DFT results

CsHO in Cmc2$_{1}$, -3% (001) biaxial strain | r2SCAN | longest distance from H to its first shell of neighbours: 0.971 Å | strain normal to the (001) plane: 3.454 %
Tl$_{2}$H$_{2}$I$_{3}$Br in Fmm2, -1% (001) biaxial strain | HSE06 | longest distance from H to its first shell of neighbours: 1.898 Å
CuC$_{2}$NH$_{2}$Br in P$\bar{1}$, -2.4% (010) biaxial strain | r2SCAN+D3(BJ) | longest distance from H to its first shell of neighbours: 1.083 Å